An N atom (in C2H6N; bonded to 2 C, and to Si of the surface) of reacted SiH(NMe2)3 (split into C4H13N2Si (on O) and C2H6N (on Si)) on dried amorphous SiO2, with strained, exposed Si and 1.4 free OH per nm² (coverage 0.69 per nm²) was studied in r2SCAN on r2SCAN+rVV10 geometries (remark: one small patch, and a learned potential made the glass; the surface is metastable, as it has a lower form; other products may be lower), where its ground-state q_Bader(N) equals -1.59 e, its Q_Bader of N (final state, incl. core-hole charge) equals -1.34 e and its increase in the adsorbate's Bader electron population with the core hole (an overestimate of the charge transfer) equals 0.17.

Within ωB97M-V/SMD//B3LYP-D4, the aqueous GeH(OH)2-SiH3 + F⁻ reaction (Ge–Si cleavage, SiGe cluster model) (3 additional explicit water molecules, 1 M etchant, direct pathway without an adduct, not the lowest path found) (remark: this method missed its lab check; ωB97M-V's barriers for Ge and SiGe are far above those from measured etch rates) is found to have a Gibbs free energy of activation ΔG‡ at 25 °C for the greatest climb from the reactants or any previously reached minimum of 132.6 kJ mol⁻¹.

gaseous GaCl(NMe2)2 (name: chlorobis(dimethylamido)gallium) was studied in ωB97M-V//ωB97X-D3(BJ), where its N 2p contribution to the orbital from which the electron is removed in vertical ionisation equals 77 %, its H 1s contribution to the orbital from which the electron is removed in vertical ionisation equals 18 % and its r_rms (ionized orbital, vertical ionization) equals 2.3 angstrom.

the aqueous-phase reaction between HF and SiF3(OSi(OSiH3)3) producing SiF4 and Si(OH)(OSiH3)3 (solutes in molecular (undissociated) form, 1 M in pure water, implicit solvation only) was studied in r2SCAN-D4/SMD//B3LYP-D4 (remark: checked against only a few measurements; the continuum hydrates HF too weakly), where its change in Gibbs energy on reaction at 25 °C equals -19.6 kJ mol⁻¹.

Within B2GP-PLYP-D3(BJ)//ωB97X-D3(BJ), the gas-phase ion-pair formation e⁻ + WFCl4 → WFCl3⁺ + Cl⁻ + e⁻ (remark: not checked against measurements) is found to have a minimum energy thermochemically required for the reaction at 0 K of 7.72 eV.

Within a collision-limit estimate on r2SCAN-D4//PBE0-D3(BJ), the gas-phase reaction SeMe(SMe) → SeMe + SMe (remark: not checked against measurements) is found to have a log10 of an upper bound on the high-pressure rate constant in s⁻¹ at 200 °C of -7.7, a log10 of an upper bound on the high-pressure rate constant in s⁻¹ at 300 °C of -3.3 and a log10 of an upper bound on the high-pressure rate constant in s⁻¹ at 400 °C of -0.2.

Within optB88-vdW//rev-vdW-DF2, the reaction Mo((CH3)3CN)2(N(CH3)2)2(g) + 3/2 CH3OH(g) → Mo(s) + 4 HCN(g) + 3/2 CO(g) + 8 CH4(g) (remark: this method missed its lab check, putting depositions too far uphill) is found to have a reaction energy from total electronic energies of 4.49 eV, a Gibbs reaction energy at 200 °C, all gases at 1 bar each of -4.15 eV, a Gibbs reaction energy at 300 °C, all gases at 1 bar each of -5.73 eV and a Gibbs reaction energy at 400 °C, all gases at 1 bar each of -7.30 eV.

SrAg [Pnma, #62] (r2SCAN-relaxed structure, b < c < a) was studied in r2SCAN with spin–orbit coupling + Boltzmann transport with a constant mean free path (remark: the same calculation in r2SCAN missed its lab check), where its ordinary Hall coefficient R0 at 295 K in a weak field parallel to a (negative for electron-like carriers) equals 4.25 ×10⁻¹⁰ m³/C, its ordinary Hall coefficient R0 at 295 K in a weak field parallel to b (negative for electron-like carriers) equals -2.20 ×10⁻¹⁰ m³/C, its ordinary weak-field Hall coefficient at 295 K with the field along the c axis (negative for electron-like carriers) equals -0.012 ×10⁻¹⁰ m³/C and its orientationally averaged weak-field ordinary Hall coefficient at 295 K equals 0.679 ×10⁻¹⁰ m³/C.